First-principles data

Q: What does DFT (r2SCAN) give for PtPd4Mn5 (Pmmm)?
A: The E_f is -0.59 eV atom⁻¹.